Calculated properties

With LAK on r²SCAN geometries, we obtain for an O atom (neighbours Ga at 1.80 Å (which has 3 O), Ga at 1.86 Å (5 O), Zn at 2.00 Å (4 O); 3.19 Å from the defect) at an O vacancy holding one H (charge 0; as H on metal; the missing O was bonded to 2 Ga and 1 Zn; nearest metals Ga at 1.7 Å, Ga at 1.8 Å, Zn at 2.0 Å, Zn at 3.8 Å and In at 3.8 Å) in amorphous InGaZnO4 (remark: a learned potential made the glass; it may ionize in a larger cell; this form is never the stable one in HSE06) a s contribution to the local spin moment in the PAW sphere of 0.007 electrons and a p component of the local spin magnetization in the PAW sphere of 0.076 electrons.